1. Ag₂CsF₆Ga (space group R3̄, rhombohedral): DFT-r2SCAN electrons per atom (filled shells, Cs 5p) 5.9, band centre from the valence band top (filled shells, Cs 5p) -6.32 eV, electrons per atom (filled shells, Ag 4d) 10, band centre from the valence band top (filled shells, Ag 4d) -0.60 eV, electrons per atom (filled shells, Ga 4s) 0.4, band centre from the valence band top (filled shells, Ga 4s) -6.57 eV
2. C₁₄H₁₇F₂NO₄ (space group P1̄, triclinic): r2SCAN+rVV10 electrons per atom (filled shells, C 2p) 2.6, band centre from the valence band top (filled shells, C 2p) -5.30 eV, electrons per atom (filled shells, H 1s) 0.7, band centre from the valence band top (filled shells, H 1s) -5.20 eV, electrons per atom (filled shells, O 2p) 4.4, band centre from the valence band top (filled shells, O 2p) -4.24 eV
3. BCoRh₂Y (space group P4/mmm, tetragonal): DFT-r2SCAN electrons per atom (filled shells, B 2p) 2.5, band centre from the Fermi level (filled shells, B 2p) -4.50 eV
4. La₂NiRu (space group P2₁/m, monoclinic): DFT-r2SCAN electrons per atom (filled shells, La 5d) 2.2, band centre from the Fermi level (filled shells, La 5d) -1.87 eV, electrons per atom (filled shells, La 4f) 0.2, band centre from the Fermi level (filled shells, La 4f) -1.37 eV, electrons per atom (filled shells, Ni 3d) 8.9, band centre from the Fermi level (filled shells, Ni 3d) -1.60 eV
5. AlGe₂Sr₂ (space group C2/m, monoclinic): DFT-r2SCAN electrons per atom (filled shells, Al 3p) 2.5, band centre from the Fermi level (filled shells, Al 3p) -2.83 eV, electrons per atom (filled shells, Ge 4s) 1.5, band centre from the Fermi level (filled shells, Ge 4s) -8.56 eV, electrons per atom (filled shells, Ge 4p) 3.5, band centre from the Fermi level (filled shells, Ge 4p) -2.42 eV
6. CuTe₂Y (space group P2/m, monoclinic): r2SCAN+rVV10 electrons per atom (filled shells, Y 4d) 2.0, electrons per atom (filled shells, Cu 3d) 9.8, band centre from the valence band top (filled shells, Cu 3d) -2.68 eV, electrons per atom (filled shells, Te 5s) 1.7, band centre from the valence band top (filled shells, Te 5s) -11.51 eV, electrons per atom (filled shells, Te 5p) 4.6
7. CrIn₂Te₄ (space group P3̄m1, trigonal): r2SCAN+rVV10 electrons per atom (filled shells, In 5s) 1.2, band centre from the Fermi level (filled shells, In 5s) -6.97 eV, electrons per atom (filled shells, In 5p) 1.7, electrons per atom (filled shells, Cr 3d) 4.8, band centre from the Fermi level (filled shells, Cr 3d) -2.24 eV, electrons per atom (filled shells, Te 5s) 1.7
8. CuHf₄S₈ (space group F4̄3m, cubic): DFT-r2SCAN electrons per atom (filled shells, Cu 3d) 9.7, band centre from the Fermi level (filled shells, Cu 3d) -2.62 eV, electrons per atom (filled shells, Hf 5d) 2.7, electrons per atom (filled shells, S 3p) 4.6, band centre from the Fermi level (filled shells, S 3p) -4.34 eV
9. GaTi₂V (space group Ama2, orthorhombic): DFT-r2SCAN electrons per atom (filled shells, Ga 4p) 2.8, band centre from the Fermi level (filled shells, Ga 4p) -2.64 eV
10. Li₃PuSb₂ (space group P3̄m1, trigonal): DFT-r2SCAN electrons per atom (filled shells, Pu 6d) 2.2, electrons per atom (filled shells, Pu 5f) 5.3, band centre from the Fermi level (filled shells, Pu 5f) -1.32 eV, electrons per atom (filled shells, Sb 5s) 1.5, band centre from the Fermi level (filled shells, Sb 5s) -9.14 eV, electrons per atom (filled shells, Sb 5p) 4.2
11. Au₈SnZn₂ (space group C2/m, monoclinic): DFT-r2SCAN electrons per atom (filled shells, Au 5d) 9.8, band centre from the Fermi level (filled shells, Au 5d) -4.64 eV, electrons per atom (filled shells, Zn 3d) 10, band centre from the Fermi level (filled shells, Zn 3d) -7.76 eV, electrons per atom (filled shells, Sn 5s) 1.8, band centre from the Fermi level (filled shells, Sn 5s) -7.05 eV
12. Co₉Li₃O₁₆ (space group P1, triclinic): r2SCAN+U electrons per atom (filled shells, Co 3d) 7.1, band centre from the valence band top (filled shells, Co 3d) -2.80 eV, electrons per atom (filled shells, O 2p) 5.0, band centre from the valence band top (filled shells, O 2p) -3.66 eV